DFT results

Y3Ge5 [Fdd2] was studied in RPBE, where its energy of hydrogen adsorption with the revised Perdew–Burke–Ernzerhof (RPBE) functional equals -0.22 eV.